First-principles data

Q: What does r2SCAN+rVV10 shifted to the HSE06 gap give for C<sub>5</sub>H<sub>9</sub>NO<sub>4</sub> (Ibam, #72)?
A: The refractive index n<sub>a</sub> at 589 nm is 1.67, the n (E ∥ b, λ = 589 nm) is 1.76 and the n (E ∥ c, λ = 589 nm) is 1.47.

Task: estimate the r2SCAN+rVV10 shifted to the HSE06 gap result for thulium(III) iodide (C2/m, #12).
Answer: RI (λ = 589 nm, ⊥ ab plane) 2.14, refractive index n<sub>a</sub> at 589 nm 2.19 and n (E ∥ b, λ = 589 nm) 2.19

Task: estimate the r2SCAN shifted to the HSE06 gap result for TbWB4 (Pbam).
Answer: refractive index n<sub>a</sub> at 589 nm 3.56, n (E ∥ b, λ = 589 nm) 4.07 and n (E ∥ c, λ = 589 nm) 3.72

Q: What does r2SCAN+rVV10 shifted to the HSE06 gap give for In<sub>2</sub>(C<sub>2</sub>O<sub>4</sub>)(SeO<sub>3</sub>)<sub>2</sub>·4H<sub>2</sub>O (P-1, #2)?
A: The refractive index n at 23° from [010] (λ = 589 nm) is 1.63, the index of refraction at 589 nm along a principal axis tilted 31° from a is 1.75 and the principal index of refraction at λ = 589 nm with vibration direction 22° from c is 1.82.

Q: What does r2SCAN shifted to the HSE06 gap give for K3Tl3PbO8 (R-3m)?
A: The n<sub>⊥c</sub> (λ = 589 nm) is 2.22 and the n (E ∥ c, λ = 589 nm) is 2.04.

Q: What does r2SCAN+rVV10 shifted to the HSE06 gap give for C<sub>10</sub>H<sub>8</sub>N<sub>4</sub>O<sub>3</sub>S (P2<sub>1</sub>, #4)?
A: The n (E ∥ b, λ = 589 nm) is 1.79, the index of refraction at 589 nm along a principal axis tilted 47° from a is 1.80 and the principal index of refraction at λ = 589 nm with vibration direction 32° from c is 1.97.

Task: estimate the r2SCAN shifted to the HSE06 gap result for Na<sub>4</sub>Bi<sub>3</sub>InS<sub>8</sub> (R-3m, #166).
Answer: n<sub>⊥c</sub> (λ = 589 nm) 3.14 and n (E ∥ c, λ = 589 nm) 2.83

Task: estimate the r2SCAN shifted to the HSE06 gap result for K<sub>3</sub>FeO<sub>2</sub> (P4<sub>1</sub>2<sub>1</sub>2, #92).
Answer: n<sub>⊥c</sub> (λ = 589 nm) 2.04 and n (E ∥ c, λ = 589 nm) 2.10

Q: What does r2SCAN shifted to the HSE06 gap give for Fr<sub>2</sub>OsBrClF<sub>4</sub> (Fmm2, #42)?
A: The refractive index n<sub>a</sub> at 589 nm is 1.70, the n (E ∥ b, λ = 589 nm) is 1.68 and the n (E ∥ c, λ = 589 nm) is 1.86.

Task: estimate the r2SCAN+rVV10 shifted to the HSE06 gap result for C<sub>15</sub>H<sub>18</sub>BrNO<sub>4</sub>S (P2<sub>1</sub>, #4).
Answer: index of refraction at 589 nm along a principal axis tilted 19° from a 1.65, n (E ∥ b, λ = 589 nm) 1.75 and principal index of refraction at λ = 589 nm with vibration direction 33° from c 1.77

Q: What does r2SCAN+rVV10 shifted to the HSE06 gap give for Cs<sub>3</sub>NaNp<sub>3</sub>S<sub>8</sub> (R-3m, #166)?
A: The n<sub>⊥c</sub> (λ = 589 nm) is 2.45 and the n (E ∥ c, λ = 589 nm) is 2.19.

Task: estimate the r2SCAN+rVV10 shifted to the HSE06 gap result for RbKSnSe3 (P-1).
Answer: index of refraction at 589 nm along a principal axis tilted 27° from a 2.22, refractive index n at 35° from [010] (λ = 589 nm) 2.33 and principal index of refraction at λ = 589 nm with vibration direction 48° from c 2.35

Q: What does r2SCAN shifted to the HSE06 gap give for K<sub>2</sub>BaP<sub>2</sub>O<sub>7</sub> (R32, #155)?
A: The n<sub>⊥c</sub> (λ = 589 nm) is 1.55 and the n (E ∥ c, λ = 589 nm) is 1.54.

Task: estimate the r2SCAN shifted to the HSE06 gap result for RhP<sub>3</sub>O<sub>9</sub> (P-1, #2).
Answer: n (E ∥ b, λ = 589 nm) 1.63, principal index of refraction at λ = 589 nm with vibration direction 20° from c 1.70 and index of refraction at 589 nm along a principal axis tilted 16° from a 1.72

Q: What does r2SCAN shifted to the HSE06 gap give for double perovskite Ca<sub>2</sub>AlNbO<sub>6</sub>?
A: The principal index of refraction at λ = 589 nm with vibration direction 5° from c is 2.07, the n (E ∥ b, λ = 589 nm) is 2.08 and the refractive index nearly perpendicular to (100) at a wavelength of 589 nm is 2.09.

Task: estimate the r2SCAN+rVV10 shifted to the HSE06 gap result for Cs2SrBr2Cl2 (I4/mmm).
Answer: n<sub>⊥c</sub> (λ = 589 nm) 1.65 and n (E ∥ c, λ = 589 nm) 1.66

Task: estimate the r2SCAN+rVV10 shifted to the HSE06 gap result for hydrodresserite (BaAl<sub>2</sub>(CO<sub>3</sub>)<sub>2</sub>(OH)<sub>4</sub>·3H<sub>2</sub>O).
Answer: refractive index at 589 nm normal to the ac plane 1.54, refractive index nearly perpendicular to (100) at a wavelength of 589 nm 1.62 and principal index of refraction at λ = 589 nm with vibration direction 5° from c 1.63

Q: What does r2SCAN+rVV10 shifted to the HSE06 gap give for RbKNbCl<sub>6</sub> (P-31c, #163)?
A: The n<sub>⊥c</sub> (λ = 589 nm) is 1.70 and the n (E ∥ c, λ = 589 nm) is 1.67.

Q: What does r2SCAN+rVV10 shifted to the HSE06 gap give for FrRbSb<sub>3</sub> (Fmmm, #69)?
A: The refractive index n<sub>a</sub> at 589 nm is 3.46, the n (E ∥ b, λ = 589 nm) is 2.30 and the n (E ∥ c, λ = 589 nm) is 2.73.

Task: estimate the r2SCAN shifted to the HSE06 gap result for Ca<sub>3</sub>MgNp<sub>2</sub>N<sub>6</sub> (C2/m, #12).
Answer: principal index of refraction at λ = 589 nm with vibration direction 12° from c 2.61, n (E ∥ b, λ = 589 nm) 2.79 and index of refraction at 589 nm along a principal axis tilted 28° from a 2.95

Q: What does r2SCAN+rVV10 shifted to the HSE06 gap give for Cs<sub>2</sub>SiTe<sub>2</sub>Se (C2/m, #12)?
A: The n (E ∥ b, λ = 589 nm) is 2.09, the principal index of refraction at λ = 589 nm with vibration direction 59° from c is 2.30 and the index of refraction at 589 nm along a principal axis tilted 23° from a is 2.38.

Task: estimate the r2SCAN shifted to the HSE06 gap result for Ba<sub>4</sub>BiSbO<sub>8</sub> (Cmmm, #65).
Answer: refractive index n<sub>a</sub> at 589 nm 2.13, n (E ∥ b, λ = 589 nm) 2.16 and n (E ∥ c, λ = 589 nm) 2.14

Task: estimate the r2SCAN+U shifted to the HSE06 gap result for usovite-type Ba<sub>2</sub>CaMnV<sub>2</sub>F<sub>14</sub>.
Answer: principal index of refraction at λ = 589 nm with vibration direction 18° from c 1.54, n (E ∥ b, λ = 589 nm) 1.55 and index of refraction at 589 nm along a principal axis tilted 20° from a 1.56

Task: estimate the r2SCAN+rVV10 shifted to the HSE06 gap result for Cd(C<sub>4</sub>H<sub>3</sub>N<sub>2</sub>Cl)<sub>2</sub>(SCN)<sub>2</sub> (P-1, #2).
Answer: principal index of refraction at λ = 589 nm with vibration direction 52° from c 1.59, refractive index n at 52° from [010] (λ = 589 nm) 1.84 and index of refraction at 589 nm along a principal axis tilted 28° from a 2.11

Q: What does r2SCAN+rVV10 shifted to the HSE06 gap give for InGa<sub>4</sub>S<sub>7</sub> (Pmn2<sub>1</sub>, #31)?
A: The refractive index n<sub>a</sub> at 589 nm is 2.55, the n (E ∥ b, λ = 589 nm) is 2.59 and the n (E ∥ c, λ = 589 nm) is 2.64.

Task: estimate the r2SCAN+rVV10 shifted to the HSE06 gap result for (H<sub>5</sub>O<sub>2</sub>)(BF<sub>4</sub>) (P2<sub>1</sub>/c, #14).
Answer: refractive index along a* (λ = 589 nm) 1.36, n (E ∥ c, λ = 589 nm) 1.37 and n (E ∥ b, λ = 589 nm) 1.38

Task: estimate the r2SCAN+rVV10 shifted to the HSE06 gap result for Fr<sub>5</sub>AgSb<sub>2</sub> (R-3m, #166).
Answer: n<sub>⊥c</sub> (λ = 589 nm) 3.38 and n (E ∥ c, λ = 589 nm) 4.30

Q: What does r2SCAN shifted to the HSE06 gap give for PbVO<sub>2</sub>(PO<sub>4</sub>) (P2<sub>1</sub>/c, #14)?
A: The principal index of refraction at λ = 589 nm with vibration direction 35° from c is 2.08, the index of refraction at 589 nm along a principal axis tilted 36° from a is 2.19 and the n (E ∥ b, λ = 589 nm) is 2.26.

Q: What does r2SCAN+rVV10 shifted to the HSE06 gap give for C10H4Cl4N2O2 (C2/c)?
A: The n (E ∥ b, λ = 589 nm) is 1.77, the principal index of refraction at λ = 589 nm with vibration direction 7° from c is 1.93 and the refractive index nearly perpendicular to (100) at a wavelength of 589 nm is 2.08.

Q: What does r2SCAN+rVV10 shifted to the HSE06 gap give for Cs<sub>2</sub>LiPS<sub>4</sub> (Fddd, #70)?
A: The refractive index n<sub>a</sub> at 589 nm is 1.99, the n (E ∥ b, λ = 589 nm) is 1.96 and the n (E ∥ c, λ = 589 nm) is 1.96.

Q: What does r2SCAN+rVV10 shifted to the HSE06 gap give for RbCuCl<sub>4</sub> (P2<sub>1</sub>/c, #14)?
A: The principal index of refraction at λ = 589 nm with vibration direction 4° from c is 2.47, the n (E ∥ b, λ = 589 nm) is 2.72 and the refractive index nearly perpendicular to (100) at a wavelength of 589 nm is 3.52.

Q: What does r2SCAN shifted to the HSE06 gap + SOC give for high-temperature monoclinic bismuth phosphate?
A: The index of refraction at 589 nm along a principal axis tilted 33° from a is 1.97, the n (E ∥ b, λ = 589 nm) is 1.99 and the principal index of refraction at λ = 589 nm with vibration direction 39° from c is 2.07.